Simulation summary

crystal; case; theory; remark; result
polar Pca2₁ phase of Hf₀.₅Zr₀.₅O₂ with 3.12 cat.% Ca and compensating vacancies on 1.56% of O sites; (111) film at -1% biaxial strain, one quasi-random Zr16Hf15CaO63 cell; DFT-LDA; not checked against measurements; "mean static k value at fixed strain 22.5; out-of-plane static dielectric constant at fixed strain 23.4; ε_∞ (mean) 5.27; κ along the long axis a (static, fixed strain) 19.5; ε_b at fixed strain (static) 23.8; clamped static relative permittivity along the polar axis c 24.1"
polar Pca2₁ phase of ZrO₂ with 9.38 cat.% Co and compensating vacancies on 4.69% of O sites; stress-free, one quasi-random Zr29Co3O61 cell; r2SCAN meta-GGA; -; "mean static k value at fixed strain 24.2; κ along the long axis a (static, fixed strain) 21.8; ε_b at fixed strain (static) 24.7; clamped static relative permittivity along the polar axis c 26.2"
O-deficient, Al-doped monoclinic HfO₂ (P21/c), 6.25% of cation sites holding Al and 1.56% of O sites empty for charge neutrality; clamped to the polar phase's (111) plane at 0% biaxial strain, in its own lowest orientation, one quasi-random Hf30Al2O63 cell; r2SCAN+rVV10; "not checked against measurements; the monoclinic phase is strongly distorted"; "mean static k value at fixed strain 25.7; out-of-plane static dielectric constant at constant strain, long axis about 55° and twofold axis about 55° off the film normal, the normal lying in its acute angle 21.1; ε_∞ (mean) 4.46; smallest principal component of the clamped static dielectric tensor 15.4; middle eigenvalue of the static dielectric tensor at fixed strain 23.5; largest eigenvalue of the static dielectric tensor at fixed strain 38.3"
perovskite SrTiO3 with 4 Ba for Sr in 8 formula units; one quasi-random cell, (001) film clamped to the lattice of SrVO3, space group P42mc, pseudocubic axes a ≤ b, single domain at 0 K and fixed strain; r2SCAN+rVV10 with PBEsol's Born charges and ε∞; "this method missed its lab check; for one orientation of the dopants; the cell is polar, so this may be a frozen ferroelectric's response; omits the quantum motion that keeps real SrTiO3 non-polar"; "average total (electronic + ionic) dielectric constant 42.2; out-of-plane static dielectric constant 20.8; total (electronic + ionic) dielectric constant along a 52.9; static dielectric constant along b 52.9; c-axis static κ 20.8"
monoclinic (P21/c) ZrO2 with Sc on 12.5% of the cation sites and F on 6.25% of the anion sites; stress-free, one quasi-random Zr28Sc4O60F4 cell; HSE06 hybrid DFT; -; "mean static k value at fixed strain 18.3; smallest principal component of the clamped static dielectric tensor 15.9; middle eigenvalue of the static dielectric tensor at fixed strain 19.2; largest eigenvalue of the static dielectric tensor at fixed strain 19.8"
RP Sr₃Ti₂O₇; (001) film clamped to the lattice of SrRuO3, space group I4/mmm, the ideal Ruddlesden-Popper cell's axes a ≤ b, single domain at 0 K and fixed strain; DFT (PBEsol); the same calculation in r2SCAN+rVV10 missed its lab check; "average total (electronic + ionic) dielectric constant 220; out-of-plane static dielectric constant 28.5; total (electronic + ionic) dielectric constant along a 316; static dielectric constant along b 316; c-axis static κ 28.5"
perovskite-phase SrTiO₃ with 1 tungsten substituted for titanium and 1 strontium vacancy for every 4 formula units; lowest arrangement found, stress-free, space group P1, pseudocubic axes a ≤ b ≤ c, single domain at 0 K and fixed strain; r2SCAN+rVV10 with PBEsol's Born charges and ε∞; "this method missed its lab check; the cell is polar, so this may be a frozen ferroelectric's response; omits the quantum motion that keeps real SrTiO3 non-polar"; "average total (electronic + ionic) dielectric constant 133; total (electronic + ionic) dielectric constant along a 211; static dielectric constant along b 125; c-axis static κ 65.0"
monoclinic (P21/c) Hf0.5Zr0.5O2 with Si on 18.8% of the cation sites; stress-free, one quasi-random Hf13Zr13Si6O64 cell; DFT-LDA; -; "mean static k value at fixed strain 18.0; smallest principal component of the clamped static dielectric tensor 16.2; middle eigenvalue of the static dielectric tensor at fixed strain 18.5; largest eigenvalue of the static dielectric tensor at fixed strain 19.3"
monoclinic Hf₀.₅Zr₀.₅O₂, space group P21/c, with Ce substituted on 6.25% of the cation sublattice; clamped to the polar phase's (111) plane at +3% biaxial strain, in its own lowest orientation, one quasi-random Hf15Zr15Ce2O64 cell; DFT (PBEsol); not checked against measurements; "mean static k value at fixed strain 22.0; static permittivity normal to the film at fixed strain, with its long axis at about 55° to the film's normal, its twofold axis at about 55° to the film's normal and the normal within its obtuse angle 22.2; ε_∞ (mean) 5.43; smallest principal component of the clamped static dielectric tensor 18.1; middle eigenvalue of the static dielectric tensor at fixed strain 23.0; largest eigenvalue of the static dielectric tensor at fixed strain 24.9"
Ruddlesden-Popper Sr2TiO4 with 2 K for Sr and 2 Ta for Ti in 4 formula units; lowest arrangement found, stress-free, space group P4mm, the ideal Ruddlesden-Popper cell's axes a ≤ b, single domain at 0 K and fixed strain; DFT-LDA; "the same calculation in r2SCAN+rVV10 missed its lab check; a very soft mode makes the permittivity uncertain along one axis; functionals disagree on whether it's polar; the cell is polar, so this may be a frozen ferroelectric's response; its symmetry isn't settled"; "average total (electronic + ionic) dielectric constant 214; total (electronic + ionic) dielectric constant along a 314; static dielectric constant along b 314; c-axis static κ 13.7"
Hf₀.₅Zr₀.₅O₂ in the tetragonal P42/nmc phase with 6.25% cerium substitution on the cation sublattice; stress-free, one quasi-random Hf15Zr15Ce2O64 cell; r2SCAN meta-GGA; "the same calculation in r2SCAN+rVV10 missed its lab check; functionals disagree widely"; "mean static k value at fixed strain 77.8; smallest principal component of the clamped static dielectric tensor 19.0; middle eigenvalue of the static dielectric tensor at fixed strain 101.2; largest eigenvalue of the static dielectric tensor at fixed strain 113.1"
monoclinic (P21/c) Hf0.5Zr0.5O2 with Ti on 6.25% of the cation sites; clamped to the polar phase's (111) plane at +2% biaxial strain, in its own lowest orientation, one quasi-random Hf15Zr15Ti2O64 cell; DFT (PBEsol); not checked against measurements; "mean static k value at fixed strain 22.1; static permittivity normal to the film at fixed strain, with its long axis at about 55° to the film's normal, its twofold axis at about 55° to the film's normal and the normal within its obtuse angle 23.0; ε_∞ (mean) 5.44; smallest principal component of the clamped static dielectric tensor 17.6; middle eigenvalue of the static dielectric tensor at fixed strain 23.9; largest eigenvalue of the static dielectric tensor at fixed strain 24.9"
polar orthorhombic (Pca21) Hf0.5Zr0.5O2 with Gd on 3.12% of the cation sites, Sc on 3.12% of the cation sites and compensating vacancies on 1.56% of the O sites; stress-free, one quasi-random Hf15Zr15GdScO63 cell; DFT-LDA; -; "mean static k value at fixed strain 23.4; κ along the long axis a (static, fixed strain) 20.3; ε_b at fixed strain (static) 24.7; clamped static relative permittivity along the polar axis c 25.3"
(Y, Al) co-substituted perovskite CaTiO₃ (6 Y on Ca sites and 6 Al on Ti sites per 8 formula units); one quasi-random cell, stress-free, space group Pm, pseudocubic axes a ≤ b ≤ c, single domain at 0 K and fixed strain; r2SCAN+rVV10 with PBEsol's Born charges and ε∞; "this method missed its lab check; the perovskite cell's tilts and polarity may come from its cation order; r2SCAN+rVV10 overestimates undoped CaTiO3's permittivity"; "average total (electronic + ionic) dielectric constant 21.6; total (electronic + ionic) dielectric constant along a 24.2; static dielectric constant along b 20.7; c-axis static κ 20.1"
O-deficient, Ga-doped monoclinic ZrO₂ (P21/c), 6.25% of cation sites holding Ga and 1.56% of O sites empty for charge neutrality; stress-free, one quasi-random Zr30Ga2O63 cell; r2SCAN+rVV10; -; "mean static k value at fixed strain 19.4; smallest principal component of the clamped static dielectric tensor 16.3; middle eigenvalue of the static dielectric tensor at fixed strain 20.1; largest eigenvalue of the static dielectric tensor at fixed strain 21.8"
O-deficient, Ca-doped monoclinic HfO₂ (P21/c), 3.12% of cation sites holding Ca and 1.56% of O sites empty for charge neutrality; clamped to the polar phase's (001) plane at -2% biaxial strain, in its own lowest orientation, one quasi-random Hf31CaO63 cell; DFT (PBEsol); not checked against measurements; "mean static k value at fixed strain 17.2; static permittivity normal to the film at fixed strain, with its long axis along the film's normal and its twofold axis in the film's plane 14.9; ε_∞ (mean) 4.93; smallest principal component of the clamped static dielectric tensor 14.5; middle eigenvalue of the static dielectric tensor at fixed strain 18.1; largest eigenvalue of the static dielectric tensor at fixed strain 18.9"